DFT results

r2SCAN on r2SCAN+rVV10 geometries predicts that intact adsorbed benzaldehyde on OH-terminated amorphous HfO2 (6.7 OH nm⁻²) (coverage 0.84 per nm²) (remark: one small patch, and a learned potential made the glass) has a shift of the vacuum level by the adsorbate (relative to the adsorbate-free surface) of -0.47 eV.
r2SCAN on r2SCAN+rVV10 geometries gives intact adsorbed GeCl4 on OH-terminated amorphous Al2O3 (7.2 OH nm⁻²) (coverage 0.90 per nm²) (remark: one small patch, and a learned potential made the glass; the surface is metastable, as it has a lower form; a bond of the surface opens) a shift of the vacuum level by the adsorbate (relative to the adsorbate-free surface) of 0.67 eV.
r2SCAN on r2SCAN+rVV10 geometries gives intact adsorbed BuOH on amorphous SiO2 with 4.1 OH per nm² (coverage 0.69 per nm²) (remark: one small patch, and a learned potential made the glass; the surface is metastable, as it has a lower form) a shift of the vacuum level by the adsorbate (relative to the adsorbate-free surface) of -0.15 eV.
r2SCAN on r2SCAN+rVV10 geometries predicts that intact adsorbed H2O2 on bare Si(100), with buckled dimers (p(2×2)) (coverage 0.85 per nm²) (remark: at best metastable, as a reacted form is lower) has a shift of the vacuum level by the adsorbate (relative to the adsorbate-free surface) of -0.14 eV.